Computed values

Ag1 Br3 Cl3 Cs2 In1 [Cmcm, #63] | PET-OMAD-S (machine-learned potential) | E_form: -1.34 eV atom⁻¹
ordered PdGe0.25Si0.75 [Cmc21, #36] | PET-OMat-S (machine-learned potential) | E_form: -0.50 eV atom⁻¹
As1 Co1 Ir1 P1 [Pmm2, #25] | MACE-MPA-0 (machine-learned potential) | E_form: -0.24 eV atom⁻¹
Pt2PdRuSi4 [Pm] | PBE | E_form: -0.66 eV atom⁻¹
HfTi2VO8 [Cmmm] | PBEsol | E_form: -3.05 eV atom⁻¹
Br1 Cl2 K3 [P-6m2, #187] | revPBE+D3(BJ) | E_form: -2.10 eV atom⁻¹
Bi2 Ca1 O6 Sn1 [R-3, #148] | SevenNet-l3i5 (machine-learned potential) | E_form: -1.72 eV atom⁻¹
Al6 As5 P1 [P3m1, #156] | PET-OMat-S (machine-learned potential) | E_form: -0.50 eV atom⁻¹